clean Ru(0001) vs. amorphous HfO2 with 6.7 OH/nm², initial uptake of HfCl4 after the inhibitor diethyl disulfide (100 Pa; a layer with a one-molecule gap in each cell wherever it stays), precursor at 10 Pa by transition-state theory on rev-vdW-DF2//r2SCAN+rVV10 (no better than guessing on published processes) (remark: this method missed its lab check on sticking probabilities; first steps on ideal surfaces, not a film's selectivity; one patch of a glass that a learned potential made; this approach missed its lab check on selectivity; uptake on HfO2 may be too high; uptake on Ru(0001) is rough) => log10 of the uptake selectivity for Ru(0001) over HfO2 (ratio of rates) at 150 °C 0.0, log10 of the uptake selectivity for Ru(0001) over HfO2 (ratio of rates) at 250 °C 0.0, log10 of the uptake selectivity for Ru(0001) over HfO2 (ratio of rates) at 350 °C 0.0